Computed values

With r²SCAN+U, we obtain for Y₄CuO₇ (space group C2/m) an enthalpy of formation of -3.36 eV per atom. Calculations on LaAsS3 (space group Pna21) with DFT (r2SCAN) yield an enthalpy of formation of -1.33 eV per atom. With DFT (r2SCAN), we obtain for La₂CoPt (space group Amm2) an enthalpy of formation of -0.56 eV per atom. Calculations on Fr3NaLi2(BO3)2 (space group P-1) with DFT (r2SCAN) yield an enthalpy of formation of -2.17 eV per atom. Calculations on Rb4Ce3NpTe8 (space group R-3m) with r²SCAN+rVV10 yield an enthalpy of formation of -1.61 eV per atom. With r²SCAN+rVV10, we obtain for C₁₇H₉Cl₂NO₃Pb (space group P1̄) an enthalpy of formation of -0.24 eV per atom. With DFT (r2SCAN), we obtain for HfNi2P2 (space group P-3m1) an enthalpy of formation of -0.94 eV per atom. Calculations on ordered MgIn₀.₇₅Al₀.₂₅ (space group P4/mmm) with DFT (r2SCAN) yield an enthalpy of formation of -0.05 eV per atom. With DFT (r2SCAN), we obtain for Ca₆Pd₅Zn (space group Immm) an enthalpy of formation of -0.59 eV per atom. With r²SCAN+U+rVV10, we obtain for Cs₂KCrCl₆ (space group Fm3̄m) an enthalpy of formation of -2.00 eV per atom. Calculations on Sr₃CoNbO₇ (space group P1) with r²SCAN+U yield an enthalpy of formation of -2.82 eV per atom. With r²SCAN+rVV10, we obtain for Cr₂TiTe₆ (space group C2/m) an enthalpy of formation of -0.51 eV per atom. With DFT (r2SCAN), we obtain for CaCu₇O₁₂ (space group Im3̄) an enthalpy of formation of -0.86 eV per atom. With DFT (r2SCAN), we obtain for Nb4FeBi2 (space group I4/mcm) an enthalpy of formation of -0.03 eV per atom. Calculations on Zr₃Cu₄Si₆ (space group I4/mmm) with DFT (r2SCAN) yield an enthalpy of formation of -0.54 eV per atom. With r²SCAN+rVV10, we obtain for KUI₂Br₈ (space group P1̄) an enthalpy of formation of -1.04 eV per atom.